We ran r2SCAN molecular dynamics on the recoil ejection of SiO from the surface of Si0.5Ge0.5(100)-(2×1) with one H on each dimer atom, then O added at 6.5 per nm² (kick along the outward normal to the group SiO as a whole with ligands that it shared with its neighbours, which has 2 Si-Si, 1 Si-Ge and 1 O-Si bonds to the surface and whose Si lies 3.56 Å below the highest atom, 1.22 nm² cell at 0 K, one trajectory after a recoil of 11.18 eV) and found that its maximum displacement magnitude among slab atoms when the SiO has just cleared the surface is 2.22 angstrom.
We ran r2SCAN molecular dynamics on the recoil ejection of HfF4 from the surface of reconstructed bare monoclinic HfO2(001) with O then replaced by 2 F at 11.4 per nm² (E_kick = 19.1 eV away from the surface along its normal, on HfF4 as a whole incl. bridging ligands, single run, 2 Hf-O, 1 Hf-F and 4 F-Hf anchoring bonds, Hf 1.22 Å below the topmost atom, 1.06 nm² cell, 0 K) (remark: may be off, as the trajectory didn't conserve energy well) and found that its maximum displacement magnitude among slab atoms when the HfF4 has just cleared the surface is 4.91 angstrom.
We ran r2SCAN molecular dynamics on the recoil ejection of SiBr from the surface of Si(111), with one H on each top Si atom, then modified (H replaced by Br: 0.9 per nm²) (kick along the outward normal to the group SiBr as a whole, which has 3 Si-Si bonds to the surface and whose Si lies 2.26 Å below the highest atom, 1.15 nm² cell at 0 K, one trajectory after a recoil of 18.78 eV) and found that its maximum displacement magnitude among slab atoms when the SiBr has just cleared the surface is 0.39 angstrom.
When the recoil ejection of H2S from the surface of zinc-blende ZnS(110), with one H2S for each top Zn, a third of them split into SH and H (single trajectory, recoil energy 0.8605 eV, whole H2S group kicked along the outward surface normal, 1 S–Zn bond to the surface, group's S atom 0.76 Å below the topmost atom, 1.22 nm² cell, 0 K) is calculated with r2SCAN molecular dynamics, the maximum displacement magnitude among slab atoms when the H2S has just cleared the surface is 0.48 angstrom.
When the recoil ejection of MoCl from the surface of surface obtained by adding 1.2 Cl atoms per nm² to bare Mo(110) (MoCl incl. shared ligands, outward surface-normal recoil of 9.083 eV (one trajectory), 10 Mo-Mo and 2 Cl-Mo surface bonds, Mo 1.92 Å below the top atom, 0.84 nm² cell, 0 K) is calculated with r2SCAN molecular dynamics, the maximum displacement magnitude among slab atoms when the MoCl has just cleared the surface is 0.21 angstrom.
We ran r2SCAN molecular dynamics on the recoil ejection of S2MoF3 from the surface of monolayer of MoS2, then modified (added F: 2.9 per nm²) (kick along the outward normal to the group S2MoF3 as a whole, which has 2 S-Mo bonds to the surface and whose S lies 3.93 Å below the highest atom, 1.40 nm² cell at 0 K, one trajectory after a recoil of 4.113 eV) and found that its maximum displacement magnitude among slab atoms when the S2MoF3 has just cleared the surface is 1.47 angstrom.